Calculated properties

In₂PSb(112̄0) slab (R3m), 4.4 Å thick layer / revPBE+D3(BJ) / calculated VBM–CBM gap 1.51 eV
In₂GaAs₃(100) slab (Imm2), 8.4 Å thick layer / PW91 / E_vac − E_CBM 3.98 eV